{"formula": "*CH3NC(CH3)NCH2 + *O → *CH3NC(CH3)NCH + *OH on Ru(10-11)", "xc": "rev-vdW-DF2", "C-H bond length in the transition state (breaking bond) [angstrom]": 1.39, "r(H···O) of the newly forming bond in the transition structure [angstrom]": 1.29, "magnitude of the imaginary vibrational wavenumber at the saddle point, slab kept rigid [cm-1]": 1565, "Q_ads^TS (Bader, net) [e]": -1.22, "change in forward activation energy on including zero-point energy [eV]": -0.12}
{"formula": "*CHC(CF3)O + *O → *CC(CF3)O + *OH on Rh(111)", "xc": "rev-vdW-DF2", "C-H bond length in the transition state (breaking bond) [angstrom]": 1.43, "r(H···O) of the newly forming bond in the transition structure [angstrom]": 1.29, "magnitude of the imaginary vibrational wavenumber at the saddle point, slab kept rigid [cm-1]": 1706, "Q_ads^TS (Bader, net) [e]": -1.29, "change in forward activation energy on including zero-point energy [eV]": -0.15}
{"formula": "CH3CH* → CH2CH* + H* on Ir(211)", "xc": "rev-vdW-DF2", "C-H bond length in the transition state (breaking bond) [angstrom]": 1.49, "magnitude of the imaginary vibrational wavenumber at the saddle point, slab kept rigid [cm-1]": 685, "Q_ads^TS (Bader, net) [e]": -0.12, "change in forward activation energy on including zero-point energy [eV]": -0.10}
{"formula": "reaction Mo((CH3)3CN)2(N(CH3)2)2* + O* → Mo(CH3C(CH2)(CH3)N)((CH3)3CN)(N(CH3)2)2* + OH* on Mo(321)", "xc": "rev-vdW-DF2", "C-H bond length in the transition state (breaking bond) [angstrom]": 1.64, "r(H···O) of the newly forming bond in the transition structure [angstrom]": 1.08, "magnitude of the imaginary vibrational wavenumber at the saddle point, slab kept rigid [cm-1]": 590, "Q_ads^TS (Bader, net) [e]": -3.01, "change in forward activation energy on including zero-point energy [eV]": -0.11}